DFT results

With ωB97X-D3(BJ), we obtain for the gas-phase oxidative addition Co(CH2CHCH2)(CO)2 + SiH4 → CoH(CH2CHCH2)(SiH3)(CO)2 (remark: the bond is only partly broken in the product) a Co Hirshfeld charge (product) of -0.04 e.
Calculations on Co(CO)2(NO) + CH3OH → CoH(CH3O)(CO)2(NO) (gas phase, oxidative addition) with ωB97X-D3(BJ) (remark: spin-contaminated; a species has a lower, rearranged form; the path may end in a higher isomer of the product) yield a Co Hirshfeld charge (product) of 0.07 e.